Computed values

Formula & Space group & Case & Theory & Result \\
\hline
In$_2$BaO$_4$ & #11 & -0.8% equibiaxial strain in (100) & DFT-r2SCAN & unit-cell edge length a 6.412 Å; b-axis lattice constant 4.323 Å; c-axis length 8.030 Å; ρ 6.544 g/cm3; average nearest-neighbour interatomic distance 2.239 Å; shortest In nearest-neighbour distance 2.158 Å \\
CoLu & #63 & - & DFT-r2SCAN & unit-cell edge length a 3.971 Å; b-axis lattice constant 9.858 Å; c-axis length 3.768 Å; ρ 10.53 g/cm3; average nearest-neighbour interatomic distance 2.507 Å; shortest interatomic distance involving Co 2.195 Å \\